Computed values

According to collision-limit rate theory on r²SCAN-D4//ωB97X-D3(BJ), the gas-phase reaction Ru(CH₃O)F₄ + CH₃OH → Ru(CH₃O)₂F₃ + HF (remark: the same calculation in ωB97M-V missed its lab check on rates; no saddle was found, and the real rate may be far lower; a ground state's spin is unsure; needs a change of spin, so may be far slower) has a log10 of an upper bound on the rate constant in cm³ molecule⁻¹ s⁻¹ (100 °C, quartet path, high-pressure limit) of -10.8, a log10 of an upper bound on the rate constant in cm³ molecule⁻¹ s⁻¹ (200 °C, quartet path, high-pressure limit) of -10.8, a log10 of an upper bound on the rate constant in cm³ molecule⁻¹ s⁻¹ (300 °C, quartet path, high-pressure limit) of -10.8 and a log10 of an upper bound on the rate constant in cm³ molecule⁻¹ s⁻¹ (400 °C, quartet path, high-pressure limit) of -10.8.

According to r²SCAN+rVV10, the reaction 1/2 O2(g) → O(surface) on initially clean Ir(111) after adsorption of 11.8 O atoms per nm² (0.76 nm² cell) (remark: this method missed its lab check; a rebuilt layer, which a real surface needn't reach) has a mean reaction energy (from zero up to this coverage) of -1.52 eV and a mean reaction energy (from 7.9 per nm² up to this coverage) of -0.97 eV.

At the HSE06 (relaxed in HSE06) + transition-state theory with r²SCAN prefactors level, hydrogen interstitial defect in amorphous In-Ga-Zn oxide of metal composition In:Ga:Zn = 1:2:1 (171-atom sample no. 5) (remark: a learned potential made the glass; the activation energy is too high, to judge by measurements; the highest saddle's energy is only estimated) shows a log10 of the diffusivity's Arrhenius prefactor in cm²/s (charge +1, 100 to 400 °C) of -1.5.

At the r²SCAN level, a freestanding 1.45-nm-thick (010)-oriented thin film of PtSi (platinum monosilicide) (space group No. 62) (8 atomic layers) (remark: this method missed its lab check on elements' work functions) shows a work function of 4.96 eV.

At the r²SCAN level, a Kᵢ center in ordered Hf₀.₅Zr₀.₅O₂ (space group No. 2) (an ordered alloy) shows a Bader charge of the K atom (defect charge +1) of 0.69 e and a Bader charge of the K atom (defect charge 0) of 0.63 e.

At the LAK on r²SCAN geometries level, an O atom (bonded to 1 In, 1 Ga and 1 Zn; 3.01 Å from the defect) at interstitial H (charge -1; as H on metal; nearest metals Zn at 1.7 Å, Ga at 1.7 Å, Zn at 2.6 Å, Ga at 3.2 Å and In at 3.3 Å) in amorphous In-Ga-Zn-O (In:Ga:Zn = 1:1:2) (remark: such values missed their lab check; a learned potential made the glass; usually not the lowest form at this charge; includes a lasting rearrangement of the glass) shows a quadrupole coupling C_Q of ¹⁷O of 4.65 MHz.

At the RPBE at r²SCAN's lattice level, Ge on La's site next to N on O's site in hexagonal La2O3 (space group P-3m1) (charge 0, at a 4-fold site of O, C1 but nearly Cs symmetry, local vibrational mode: the 2nd highest of 2 found about its light atoms, mostly of atoms other than the defect's N) (remark: its lab check passed, but had no case like this; may lie within the host's longitudinal optical band) shows a harmonic wavenumber of 545 cm-1.

At the HSE06 on r²SCAN geometries level, an O atom (bonded to 1 In, 2 Ga and 1 Zn at 1.85 to 2.42 Å) in amorphous In-Ga-Zn oxide (In:Ga:Zn = 1:3:2) (defect-free, quenched sample 8) (remark: such values missed their lab check; a learned potential made the glass) shows a quadrupole coupling C_Q of ¹⁷O of 3.10 MHz.

At the r²SCAN molecular dynamics level, the recoil ejection of HfF from the surface of rearranged form of bare monoclinic HfO2(001), then modified (O replaced by 2 F: 11.4 per nm²) (kick along the outward normal to the group HfF as a whole with ligands that it shared with its neighbours, which has 3 Hf-O, 3 Hf-F and 1 F-Hf bonds to the surface and whose Hf lies 1.41 Å below the highest atom, 1.06 nm² cell at 0 K, one trajectory after a recoil of 22.13 eV, the departing fragment being the kicked atoms with any ligands that hung on them, less any that have broken away) (remark: may be off, as the trajectory didn't conserve energy well) shows a greatest force pulling the departing fragment back of 8.42 eV/Å and a rise of the departing fragment at the greatest force of 0.67 Å.

According to r²SCAN, vacancy-assisted Mg migration in Ti₃SiC₂ (titanium carbosilicide) (space group No. 194) (on Si's site, paired with a vacancy of Si) has a Bader charge of Mg (at the transition state) of 1.32 e, a magnetic moment of Mg (at the transition state) of 0.16 μB, a relaxation volume (at the transition state) of 8.6 Å³, a shortest Mg-Si distance (at the transition state) of 2.52 Å, a shortest Mg-Ti distance (at the transition state) of 2.57 Å and a shortest Mg-C distance (at the transition state) of 3.21 Å.

According to r²SCAN, an O atom (bonded to 1 In, 1 Ga and 2 Zn; 2.50 Å from the defect) at an O vacancy holding two H (charge +2; as one H on metal and a hydroxyl; the missing O was bonded to 3 In and 1 Zn; nearest metals In at 2.1 Å, In at 2.1 Å, Zn at 2.5 Å, In at 2.6 Å and Zn at 3.2 Å) in amorphous In-Ga-Zn-O (In:Ga:Zn = 2:1:3) (remark: not checked against measurements; a learned potential made the glass; without the cell's charged background, about 0.2 eV higher per unit of positive charge; with the core hole its sign may differ) has an initial-state O 1s binding-energy shift (relative to its element's mean in the defect-free film) of 0.22 eV and an initial-state O 1s binding-energy shift (relative to the same atom without the defect) of 0.11 eV.

At the HSE06 on r²SCAN geometries level, an H atom (neighbours Ga at 1.56 Å (which has 3 O), In at 2.23 Å (5 O); nearest O at 2.56 and 2.61 Å) at an O vacancy holding one H (charge +1; as H on metal; the missing O was bonded to 2 In, 1 Ga and 1 Zn; nearest metals Ga at 1.7 Å, In at 2.2 Å, In at 2.3 Å, Zn at 2.7 Å and Ga at 3.2 Å) in amorphous In-Ga-Zn-O (In:Ga:Zn = 3:1:1) (remark: such values missed their lab check, which had only other elements; a learned potential made the glass; includes a lasting rearrangement of the glass) shows a quadrupole coupling C_Q of ²H of 0.090 MHz and a field-gradient asymmetry η of 0.10.

According to LAK + Landauer transport, W_Al at the Σ7 (321)[-111] STGB in CsCl-type RuAl (1.0 solute atoms per nm²) (remark: the same calculation in r2SCAN missed its lab check on pure metals' clean boundaries; the solute hardly binds there; the solute's site lies off the boundary plane; may not be converged) has a specific resistance added to the clean boundary's of 0.28 fΩ m², a specific resistance of 1.46 fΩ m², a mean electron reflection probability of 66.6 % and a Landauer conductance per area of 0.4564 ×10¹⁵ S/m².

At the PBEsol ΔSCF on HSE06 geometries level, a Si atom (bonded to 1 O at 1.68 Å, 2 Si at 2.39 to 2.48 Å and 1 Ge at 2.47 Å; 1.3 Å from the defect's centre; 0.3 Å into the Si0.5Ge0.5 from the Si0.5Ge0.5/SiO2 interface at the channel's upper face) at an O vacancy (charge 0; 0.1 Å into the amorphous SiO2 from the Si0.5Ge0.5/SiO2 interface at the channel's upper face) in a stack of HfO2/SiO2 on Si0.5Ge0.5(001) strained to Si (remark: atoms' shifts narrowly missed their lab check; one small model of the interface; the alloy is an ordered stand-in; the frozen core made Si's shifts 12% too large in test molecules) shows a core-level Si 2p binding-energy shift (relative to the same atom without the defect) of -0.63 eV, an initial-state part of the Si 2p shift (relative to the same atom without the defect) of -0.22 eV and a final-state (screening) part of the Si 2p shift (relative to the same atom without the defect) of -0.41 eV.

According to ωB97M-V/SMD//B3LYP-D4, the aqueous-phase reaction of H₃PO₄, aided by H₃O⁺, with the silicon nitride model compound Si(OH)₃-NHSiH₃ to break the Si–N bond (3 further explicit waters, etchant at 1 mol/L, its parts already together, associative path) (remark: this method missed its lab check) has a Gibbs energy of the reactant complex relative to the separated reactants (25 °C) of 15.5 kJ/mol, a Gibbs energy of the first transition state relative to the separated reactants (Si-O forms, 25 °C) of 40.2 kJ/mol, a Gibbs energy of the intermediate relative to the separated reactants (adduct, 25 °C) of 4.8 kJ/mol, a Gibbs energy of the second transition state relative to the separated reactants (Si-N breaks, 25 °C) of 17.9 kJ/mol and a Gibbs energy of the product complex relative to the separated reactants (25 °C) of -42.9 kJ/mol.

At the r²SCAN level, an O atom (bonded to 1 In and 3 Zn; 3.20 Å from the defect) at interstitial H (charge -1; as H on metal; nearest metals Zn at 1.6 Å, Zn at 2.4 Å, Zn at 2.4 Å, Zn at 2.7 Å and Zn at 3.2 Å) in non-crystalline In-Zn oxide of metal composition In:Zn = 1:3 (remark: such values missed their lab check; a learned potential made the glass; usually not the lowest form at this charge; includes a lasting rearrangement of the glass) shows a quadrupole coupling C_Q of ¹⁷O of -1.42 MHz and a field-gradient asymmetry η of 0.14.

According to r²SCAN, a nearest-neighbor F_O–Hf_Y pair in cubic yttrium sesquioxide (in its lowest form at each charge) (remark: not checked against measurements) has a relaxation volume (charge 0) of -2.7 Å³, a slope of the formation energy with tensile biaxial strain in the (001) plane (charge 0, minimum over orientations) of -1 meV/%, a slope of the formation energy with tensile biaxial strain in the (001) plane (charge 0, maximum over orientations) of 39 meV/%, a slope of the formation energy with tensile strain under uniaxial stress along [110] (charge 0, minimum over orientations) of -2 meV/% and a slope of the formation energy with tensile strain under uniaxial stress along [110] (charge 0, maximum over orientations) of 33 meV/%.

At the r²SCAN ΔSCF on r²SCAN+rVV10 geometries level, a C atom (bonded to 3 H and C; 1.8 Å above the adsorbate-free surface's top heavy atom) of intact adsorbed Ti(OiPr)4 on pristine β-Si₃N₄(0001) (coverage 0.67 per nm²) (remark: not checked against measurements; the surface is metastable, as it has a lower form) shows a core-level C 1s binding-energy shift (relative to C bonded to 3 H and C in gaseous Ti(OiPr)4) of 0.60 eV, an initial-state part of the C 1s shift (relative to C bonded to 3 H and C in gaseous Ti(OiPr)4) of 2.25 eV and a final-state (screening) part of the C 1s shift (relative to C bonded to 3 H and C in gaseous Ti(OiPr)4) of -1.65 eV.

According to r²SCAN, polar orthorhombic (Pca21) HfO₂ with La on 6.25% of the cation sites and Ta on 6.25% of the cation sites ((001) film at 0% biaxial strain, one quasi-random Hf28La2Ta2O64 cell, uniform polarization reversal with the polar and spacer layers swapping roles) (remark: not checked against measurements) has an energy of the reversed state relative to the start, with the dopants left in place of -3.9 meV per formula unit and a spontaneous polarization (half the charge switched along c) of 49.7 μC/cm².

At the HSE06 on r²SCAN geometries level, an In atom (bonded to 5 O at 2.11 to 2.21 Å) in amorphous In-Ga-Zn-O (In:Ga:Zn = 3:2:1) (defect-free, quenched sample 6) (remark: such values missed their lab check, which had only other elements; a learned potential made the glass; the sign means little, as η is near 1) shows a quadrupole coupling C_Q of ¹¹⁵In of -154 MHz.

At the ωB97X-D3(BJ) level, the oxidative addition of SiH₂Cl₂ to Ir(hfac)(CO)₂ in the gas phase, giving IrH(SiHCl₂)(hfac)(CO)₂ (hfac: hexafluoroacetylacetonate) shows a Hirshfeld charge on the Ir in the product of 0.13 e.

At the optB88-vdW//rev-vdW-DF2 level, the surface step Co(acac)3* + O* → Co(acac)2* + CH₃C(O)₂CHC(CH₃)O* on the cobalt (0001) surface (acac: acetylacetonate) (remark: the same calculation in rev-vdW-DF2 missed its lab check; the barrier may be far too high, as the path may not begin at the reactant's lowest pose; DFT didn't follow the whole path) shows an activation barrier from the separately adsorbed reactants of 1.72 eV.

According to optB88-vdW//rev-vdW-DF2, the reaction Co(CH2CHCH2)(CO)3* → Co(CH2CHCH)(CO)3* + H* on Co/Si-terminated CoSi(100) precovered with 20.5 Co per nm² (1.56 nm² cell) (remark: the same calculation in rev-vdW-DF2 missed its lab check on clean surfaces' barriers; DFT didn't follow the whole path) has an energy of the transition state relative to the gas-phase reactant of -2.94 eV.

At the PBEsol on r²SCAN+rVV10 geometries level, a short-circuited TiN(111)/Al₀.₆₇Sc₀.₃₃N(0001)/TiN(111) capacitor with a wurtzite film and Ti-terminated electrodes (8 cation planes thick, ordered alloy with zigzag chains of the rarer cation, rock-salt TiN strained to fit the film, abrupt single-domain model, with Ru in place of the metal of the electrode's first plane at its top interface, polarized away from the top interface) (remark: the same calculation in HSE06 missed its lab check; the electrode is strained by up to 5.6%; an electrode reconstructed) shows an electron barrier (interface that the polarization points away from) of 1.40 eV, an electron barrier (interface that the polarization points toward) of 1.36 eV, a hole barrier (interface that the polarization points away from) of 1.43 eV and a hole barrier (interface that the polarization points toward) of 1.48 eV.

According to r²SCAN+rVV10, the etch step (*NH)(*O)Si(OH)2 + H2O(g) → (*NH)Si(OH)3 + *OH (H2O breaking the Si-O back bond; once the site has reacted with 1 H2O) on amorphous Si₂N₂O surface with 1.7 NH₂/nm², 3.4 OH/nm² and 3.4 NH/nm² (at the Si that starts bonded to O at 1.62, O at 1.63, O at 1.66 and N at 1.71 Å, whose 1.66 Å bond breaks, 1.18 nm² cell) (remark: not checked against measurements; its edge-sharing tetrahedra may be unusually reactive; one patch of a glass that a learned potential made; one site of one small amorphous model; the surface is metastable, as it has a lower form) has a reaction energy (from the separated reactants to the product) of 0.12 eV.

At the harmonic transition-state theory on RPBE//rev-vdW-DF2 level, the reaction (CH3)2NNH2* → N(CH3)2* + NH2* on Ru(0001) precovered with 1.3 cod per nm² (1.59 nm² cell, cod: 1,5-cyclooctadiene) (remark: may be too fast, as any rise to the separated fragments isn't counted) shows a log10 of the forward rate constant in s⁻¹ (200 °C) of 11.0, a log10 of the forward rate constant in s⁻¹ (300 °C) of 11.4 and a log10 of the forward rate constant in s⁻¹ (400 °C) of 11.7.

According to ωB97M-V//ωB97X-D3(BJ), an intermediate of the gas-phase oxidative addition Pt(CH3)2 + PH3 → PtH(CH3)2(PH2) (singlet, with both the old and the new bonds) (remark: not checked against measurements; strong spin-orbit coupling is left out) has an enthalpy at 298 K relative to the separated reactants of -71.4 kJ/mol.

According to LC-ωPBE-D3(BJ)/SMD//B3LYP-D4, the aqueous cleavage of the Si-O bond of Si(OSiH3)2(O⁻)-OSiH3 (a cluster model of SiO2 in an alkali) by water (helped by H3PO4) (3 further explicit waters, etchant at 1 mol/L, associative path) (remark: this method missed its lab check) has a Gibbs energy barrier at 25 °C (largest rise from the reactants or any minimum reached first) of 54.5 kJ/mol and a log10 of the Eyring rate per bond in s⁻¹ (25 °C, 1 mol/L of etchant) of 3.3.

At the HSE06-D3(BJ) on r²SCAN+rVV10 geometries level, one B atom on free-standing pristine monolayer 1H-MoS2 (remark: r2SCAN+rVV10 missed the one such barrier measured; the top may be in a higher spin state; only between two bound sites, not for getting free; the top is a crossing of two spin states, not a saddle; partly strain, at r2SCAN+rVV10's lattice constant) shows a barrier to pass through the sheet from where it lands of 0.68 eV.

At the PBEsol ΔSCF on r²SCAN+rVV10 geometries level, a C atom (bonded to 3 H and C; one of 4 alike) of intact adsorbed Hf(NEtMe)4 on clean (100) surface of silicon with p(2×2) ordering of buckled dimers (coverage 0.42 per nm²) (remark: its lab check passed, but had no case like this) shows a core-level C 1s binding energy (from the vacuum level of the adsorbate-free surface, calibrated to one measured line) of 290.29 eV.

According to HSE06, a nearest-neighbor Be_Al–Sc_Al pair in wurtzite aluminium nitride (charge 0, spin 1/2, about C1 symmetry, nucleus: Sc with 4 N at 2.04 to 2.08 Å, part of the defect, 3.78 Å from the atom with the most spin) (remark: transition-metal guests' couplings missed their lab check) has an isotropic ⁴⁵Sc hyperfine coupling a of -0.21 MHz and an axial ⁴⁵Sc hyperfine coupling b (A∥ = a + 2b) of 0.43 MHz.

At the r²SCAN+rVV10//rev-vdW-DF2 level, the elementary step NH₃* + F* → NH₂* + HF* on HfSi(210) with Si termination (b < c < a setting) (remark: not checked against measurements) shows a reaction energy (each species adsorbed separately) of 1.67 eV.